4H-SiC, H–vacancy defect pair (Hᵢ–V_C), C(k) site, total magnetization 0 μ_B (q = +1) and 1 μ_B (q = 0); HISS (remark: this method missed its lab check); transition level ε(0/+) measured from the VBM 2.29 eV; donor ionization energy (0/+) 1.39 eV
rhombohedral TiZrPb₂O₆ (#160), Zr-site Mn (Mn_Zr); DD-RSH-CAM (remark: less sure for a partly filled d or f shell; this method missed its lab check); transition level ε(0/3+) measured from the VBM 0.50 eV; transition level ε(0/3+) measured down from the CBM 3.91 eV; acceptor ionization energy (−/0) 0.95 eV; transition level ε(−/0) measured down from the CBM 3.47 eV; transition level ε(2−/−) measured from the VBM 1.60 eV; transition level ε(2−/−) measured down from the CBM 2.82 eV
bixbyite Y2O3, Mn on Y's site, on the Y site with 6 O neighbours at a mean 2.28 Å, net spin 4 μB at charge +2 and 3 μB at charge +1; DD-r2SCAN (remark: the same atoms are lower as another defect; the host itself traps this carrier about as well); transition level ε(+/2+) measured from the VBM 0.85 eV; transition level ε(+/2+) measured down from the CBM 5.96 eV
an extra Rh atom in amorphous Si2N2O, mean over cells' lowest sites; r2SCAN+rVV10 on r2SCAN geometries (remark: not checked against measurements; a learned potential made the glass; the guest binds to a flaw of the glass in some cells); transition level ε(+/2+) measured from the VBM 0.06 eV; transition level ε(0/+) measured from the VBM 0.71 eV; acceptor ionization energy (−/0) 1.66 eV
beta-Si₃N₄, O–P defect pair (Oᵢ–P_Si), M_tot = 1 μ_B at q = -2, M_tot = 0 μ_B at q = -3, metastable state at q = -2; HSE06 (remark: it has rearranged away from the named sites; one charge is never the lowest (negative U)); transition level ε(3−/2−) measured from the VBM 3.15 eV; transition level ε(3−/2−) measured down from the CBM 2.61 eV
tetragonal Al₂SbAs (#115), C interstitial defect (Cᵢ), alloy with ordered site occupancies; r2SCAN+rVV10 with HSE06 band edges (remark: a lower state may be missing; spin-orbit coupling matters here, and is left out); transition level ε(0/+) measured from the VBM 0.27 eV; donor ionization energy (0/+) 1.06 eV; acceptor ionization energy (−/0) 0.99 eV; transition level ε(−/0) measured down from the CBM 0.34 eV
HfZrO4 (Pc), interstitial N, net spin 1 μB at charge 0 and 0 μB at charge -1; HISS (remark: this method missed its lab check); acceptor ionization energy (−/0) 3.31 eV; transition level ε(−/0) measured down from the CBM 3.19 eV
zincblende GaP, Ga-site Mo (Mo_Ga), most favourable atomic arrangement for each defect charge; r²SCAN (remark: not checked against measurements); transition level ε(0/+) measured from the VBM 0.73 eV; linear pressure coefficient of ε(+1/0) − E_VBM -15 meV/GPa; d[E_C − ε(+1/0)]/dP -4 meV/GPa
monoclinic ZrO₂ (#14), Zr-site Ba (Ba_Zr), total magnetic moment 0 μB for q = 0 and 1 μB for q = -1; HSE06 (remark: one charge is never the lowest (negative U)); acceptor ionization energy (−/0) 1.76 eV; transition level ε(−/0) measured down from the CBM 3.53 eV
cristobalite-like GeSe₂ (#122), P interstitial defect (Pᵢ); G0W0 from r2SCAN + r2SCAN+rVV10 relaxation energies (remark: a lower state may be missing; the guest may have taken a host atom's site; a charge may not be stable; an unsure finite-size correction; not converged with the cell's size; not checked against measurements); transition level ε(+/3+) measured from the VBM 0.10 eV
Si2N2O (Cmc21), Al on Si's site next to N on O's site, in its lowest form at each charge; HSE06 (remark: the pair may not be bound; not checked against measurements); transition level ε(2−/−) measured from the VBM 3.51 eV; linear pressure coefficient of ε(-1/-2) − E_VBM 2 meV/GPa; d[E_C − ε(-1/-2)]/dP 56 meV/GPa
cubic CdMg₃Te₄ (#215), As interstitial defect (Asᵢ), alloy with ordered site occupancies; G0W0 from r2SCAN + r2SCAN+rVV10 relaxation energies (remark: a lower state may be missing; spin-orbit coupling matters here, and is left out; a charge may not be stable; the host's gap may be too narrow; not converged with the cell's size; not checked against measurements); transition level ε(0/+) measured from the VBM 1.78 eV; acceptor ionization energy (−/0) 1.75 eV
monoclinic HfO₂ (#14), N–Ti defect pair (Nᵢ–Ti_Hf), M_tot = 0 μ_B at q = +1, M_tot = 1 μ_B at q = 0, metastable state at q = 0; r²SCAN (remark: one charge is never the lowest (negative U); this method missed its lab check); transition level ε(0/+) measured from the VBM 3.11 eV; donor ionization energy (0/+) 1.47 eV
tetragonal AlInP₂ (#115), Pd interstitial defect (Pdᵢ); r2SCAN with HSE06 band edges (remark: a lower state may be missing; less sure for a partly filled d or f shell); transition level ε(0/+) measured from the VBM 0.22 eV; donor ionization energy (0/+) 2.05 eV
an extra Co atom in amorphous La2O3, mean over cells' lowest sites; DD-PBE0 on r2SCAN geometries (remark: not checked against measurements; a learned potential made the glass; charge or spin leaves the guest in some cells); transition level ε(2+/3+) measured from the VBM 1.37 eV
cubic Al₃InP₄ (#215), Al-site Zr (Zr_Al), alloy with ordered site occupancies; DD-RSH-CAM (remark: less sure for a partly filled d or f shell; this method missed its lab check); transition level ε(0/+) measured from the VBM 1.71 eV; donor ionization energy (0/+) 0.84 eV
h-BN, B-site Mg (Mg_B), total magnetic moment 1 μB for q = 0 and 0 μB for q = -1; HSE06 (remark: it has rearranged away from the named sites); acceptor ionization energy (−/0) 1.84 eV; transition level ε(−/0) measured down from the CBM 3.70 eV
2H-MoSe₂, Mo-site Gd (Gd_Mo); r2SCAN+rVV10 with HSE06 band edges (remark: a charge may not be stable; this method missed its lab check; 4f levels left out); transition level ε(3−/2−) measured from the VBM 1.25 eV; transition level ε(3−/2−) measured down from the CBM 0.14 eV
beta-Ga₂O₃ (#12), Ga-site Ti (Ti_Ga), 6-fold O-coordinated Ga site, mean distance 2.00 Å, total magnetic moment 0 μB for q = +1 and 1 μB for q = 0; HISS (remark: this method missed its lab check); transition level ε(0/+) measured from the VBM 3.74 eV; donor ionization energy (0/+) 1.65 eV
bixbyite In2O3 (Ia-3), Zn on In's site, on the In site with 6 O neighbours at a mean 2.19 Å, net spin 1 μB at charge 0 and 0 μB at charge -1, in a metastable form at charge 0; HSE06 (remark: the same atoms are lower as another defect); acceptor ionization energy (−/0) 0.81 eV; transition level ε(−/0) measured down from the CBM 1.79 eV
ZrSiO4 (I41/amd), interstitial Co; HSE06 (remark: a lower state may be missing; less sure for a partly filled d or f shell; a charge may not be stable; the host's gap may be too narrow; this method missed its lab check); acceptor ionization energy (−/0) 5.90 eV; transition level ε(−/0) measured down from the CBM 0.56 eV
corundum (Al₂O₃), Ge–Cl defect pair (Ge_Al–Cl_O), most favourable atomic arrangement for each defect charge; HSE06 (remark: not checked against measurements); acceptor ionization energy (−/0) 7.01 eV; linear pressure coefficient of ε(0/-1) − E_VBM 21 meV/GPa; d[E_C − ε(0/-1)]/dP 30 meV/GPa
hexagonal La₂O₃, La-site Ni (Ni_La), M_tot = 2 μ_B at q = -1, M_tot = 1 μ_B at q = -2, metastable state at q = -1; DD-r2SCAN (remark: it has rearranged away from the named sites); transition level ε(2−/−) measured from the VBM 4.04 eV; transition level ε(2−/−) measured down from the CBM 2.00 eV
Ga3AlP4 (P-43m), C on Ga's site, an ordered alloy; r2SCAN with HSE06 band edges (remark: a charge may not be stable; this method missed its lab check); transition level ε(0/+) measured from the VBM 1.39 eV; donor ionization energy (0/+) 0.90 eV; acceptor ionization energy (−/0) 1.53 eV; transition level ε(−/0) measured down from the CBM 0.75 eV